Simulation summary

At the BEEF-vdW on rev-vdW-DF2 geometries level, an ordered monolayer of the sulfonic acid C4H10O3S (R-SO3H → RSO3* + H*, R = butyl, H* on a surface anion) on clean (0001) facet of α-phase Al₂O₃ (remark: not checked against measurements; a small difference, which magnifies errors) shows a reaction energy per added molecule (on going from 2.56 to 3.41 per nm², negative if favourable) of -3.8 eV and a reaction energy per added molecule (on going from 3.41 to 5.11 per nm², negative if favourable) of -0.4 eV.
At the rev-vdW-DF2 level, an ordered monolayer of the phosphonic acid C12H27O3P (R-PO(OH)2 → RPO3* + H2, R = dodecyl) on adsorbate-free Cu(111) surface (remark: not checked against measurements; a small difference, which magnifies errors; at one density or more, includes a rearrangement of the surface; at one density or more, without spin, though the layer may be magnetic) shows a reaction energy per added molecule (on going from 4.55 to 5.21 per nm², negative if favourable) of 1.6 eV.
At the rev-vdW-DF2//r2SCAN+rVV10 level, an inhibitor layer of 1-hexyne (bound by BuCCH → C6H9* + ½ H2) on Ru(0001) (clean surface) (1.57 nm² cell) (remark: r2SCAN+rVV10 missed its lab check on layers' densities and losses) shows a reaction energy per added molecule (from 0 to 0.6 per nm²) of -2.88 eV, a reaction energy per added molecule (from 0.6 to 1.3 per nm²) of -2.84 eV, a reaction energy per added molecule (from 1.3 to 1.9 per nm²) of -2.84 eV, a reaction energy per added molecule (from 1.9 to 2.5 per nm²) of -2.76 eV, a reaction energy per added molecule (from 2.5 to 3.8 per nm²) of -2.27 eV and a reaction energy per added molecule (from 3.8 to 4.4 per nm²) of -2.56 eV.
According to rev-vdW-DF2//r2SCAN+rVV10, an inhibitor layer of HCOOH (bound by HCOOH → CHO2* + ½ H2) on bare W(110) (1.48 nm² cell) (remark: r2SCAN+rVV10 missed its lab check on layers' densities and losses) has a reaction energy per added molecule (from 4.7 to 6.1 per nm²) of -2.31 eV and a reaction energy per added molecule (from 6.1 to 6.7 per nm²) of -1.90 eV.
According to ωB97M-V//r2SCAN+rVV10, an inhibitor layer of (dimethylamino)trimethylsilane (bound by SiMe3(NMe2) + H* → SiC3H9* + C2H7N) on methylated amorphous SiO2 (a model of SiOCH), with 2.8 Si-CH3 and 1.4 OH per nm² (1.45 nm² cell) (remark: r2SCAN+rVV10 missed its lab check on layers' densities and losses; another form might fill its gaps; one patch of a glass that a learned potential made; the slab may have a lower form) has a reaction energy per added molecule (from 0 to 0.7 per nm²) of -1.03 eV and a reaction energy per added molecule (from 0.7 to 1.4 per nm²) of 0.15 eV.
According to r2SCAN+rVV10 on rev-vdW-DF2 geometries, an ordered monolayer of the phosphonic acid C12H27O3P (R-PO(OH)2 → RPO3H* + H*, R = dodecyl, H* on a surface anion) on clean anatase TiO₂(101) surface (remark: not checked against measurements; a small difference, which magnifies errors) has a reaction energy per added molecule (on going from 2.58 to 3.45 per nm², negative if favourable) of -2.8 eV.
According to rev-vdW-DF2, an ordered monolayer of the carboxylic acid C12H24O3 (R-COOH → RCOO* + H*, R = 11-hydroxyundecyl, H* on a surface anion) on bare (111) surface of Cu₂O (remark: not checked against measurements; a non-stoichiometric surface may be more stable; a small difference, which magnifies errors; at one density or more, not every molecule is bonded to the surface; at one density or more, protons moved, so the layer isn't quite the equation's product; at one density or more, includes a rearrangement of the surface) has a reaction energy per added molecule (on going from 3.23 to 4.84 per nm², negative if favourable) of -1.9 eV.
According to r2SCAN+rVV10 on rev-vdW-DF2 geometries, an ordered monolayer of the phosphonic acid C8H19O3P (R-PO(OH)2 → RPO3H* + ½ H2, R = octyl) on adsorbate-free Mo(110) surface (remark: not checked against measurements; a small difference, which magnifies errors) has a reaction energy per added molecule (on going from 3.58 to 4.09 per nm², negative if favourable) of -4.4 eV and a reaction energy per added molecule (on going from 4.09 to 4.77 per nm², negative if favourable) of -4.4 eV.
At the optB88-vdW on rev-vdW-DF2 geometries level, an ordered monolayer of the phosphonic acid C10H6F17O3P (R-PO(OH)2 → RPO3* + H2, R = 1H,1H,2H,2H-perfluorodecyl) on bare (100) surface of TiN (remark: not checked against measurements; a small difference, which magnifies errors) shows a reaction energy per added molecule (on going from 2.80 to 3.20 per nm², negative if favourable) of -4.3 eV and a reaction energy per added molecule (on going from 3.20 to 3.74 per nm², negative if favourable) of -3.9 eV.
At the BEEF-vdW on rev-vdW-DF2 geometries level, an ordered monolayer of the thiol C2H6S (R-SH → RS* + ½ H2, R = ethyl) on adsorbate-free Ag(111) surface (remark: not checked against measurements; without the metal adatoms that real thiolates bind; a small difference, which magnifies errors) shows a reaction energy per added molecule (on going from 3.97 to 4.63 per nm², negative if favourable) of -0.5 eV and a reaction energy per added molecule (on going from 4.63 to 5.56 per nm², negative if favourable) of 0.4 eV.
According to BEEF-vdW on rev-vdW-DF2 geometries, an ordered monolayer of the carboxylic acid C9H18O2 (R-COOH → RCOO* + H*, R = octyl, H* on a surface anion) on bare monoclinic ZrO2(-111) (remark: not checked against measurements; a small difference, which magnifies errors) has a reaction energy per added molecule (on going from 2.25 to 4.51 per nm², negative if favourable) of -1.6 eV.
At the optB88-vdW//r2SCAN+rVV10 level, an inhibitor layer of butyl(dimethylamino)dimethylsilane (bound by SiMe2(nBu)(NMe2) + H* → SiC6H15* + C2H7N) on a-HfO₂ with an OH site density of 6.7 sites/nm² (1.19 nm² cell) (remark: r2SCAN+rVV10 missed its lab check on layers' densities and losses; one patch of a glass that a learned potential made) shows a reaction energy per added molecule (from 0 to 0.8 per nm²) of -1.47 eV, a reaction energy per added molecule (from 0.8 to 1.7 per nm²) of -1.32 eV, a reaction energy per added molecule (from 1.7 to 2.5 per nm²) of -1.07 eV and a reaction energy per added molecule (from 2.5 to 3.3 per nm²) of -0.51 eV.
At the r2SCAN+rVV10 on rev-vdW-DF2 geometries level, an ordered monolayer of the alkene C20H40 (Si-H* + R-CH=CH2 → Si-CH2CH2R*, R = octadecyl) on H/Si(111) (1 ML, on-top sites) (remark: not checked against measurements; a small difference, which magnifies errors) shows a reaction energy per added molecule (on going from 3.13 to 3.91 per nm², negative if favourable) of -3.5 eV and a reaction energy per added molecule (on going from 3.91 to 5.21 per nm², negative if favourable) of 0.1 eV.
According to optB88-vdW on rev-vdW-DF2 geometries, an ordered monolayer of the phosphonic acid C12H27O3P (R-PO(OH)2 → RPO3* + H2, R = dodecyl) on adsorbate-free Co(0001) surface (remark: not checked against measurements; a small difference, which magnifies errors) has a reaction energy per added molecule (on going from 3.17 to 3.81 per nm², negative if favourable) of -0.9 eV and a reaction energy per added molecule (on going from 3.81 to 4.76 per nm², negative if favourable) of -5.4 eV.
At the r2SCAN+rVV10 level, an inhibitor layer of pinacolborane (bound by HBpin + H* → BC6H12O2* + H2) on amorphous Si₃N₄ with surface densities of 4.3 NH₂ and 4.3 NH per nm² (1.16 nm² cell) (remark: this method missed its lab check on layers' densities and losses; one patch of a glass that a learned potential made; the slab has a lower form) shows a reaction energy per added molecule (from 0 to 0.9 per nm²) of -1.25 eV, a reaction energy per added molecule (from 0.9 to 1.7 per nm²) of -1.24 eV and a reaction energy per added molecule (from 1.7 to 2.6 per nm²) of -0.72 eV.